- Mg2Sc2Cu (I4/mmm), (110) facet, 9.2 Å thick layer: HSE computed band gap 0.00 eV
- Mg3Rh3Ge (R-3m), neutral germanium vacancy (V_Ge), cell size N_atoms = 28: vdW-DF-cx DOS near EF (about ±0.4 eV) 0.302 states/eV per atom
- Ta2Cr2O11 (R-3m): rVV10 c33 24.72 GPa, c44 39.12 GPa, ν (Hill average) 0.186
- WMo3Se7Te (Pm), neutral selenium vacancy (V_Se) (site 7 of 7), cell size N_atoms = 24: B1WC computed largest eigenvalue gap in the neighborhood of the Fermi level 0.905 eV, computed electronic gap between occupied and empty levels 0.905 eV